Calculated properties

Rb2Li4Br5Cl [#5] / DFT (PBEsol) / E_form: -1.8 eV atom⁻¹
Sc3Hf2N4 [#12] / HSE06 hybrid DFT (remark: doubtful: it includes the strain energy of another functional's geometry) / E_form: -1.8 eV atom⁻¹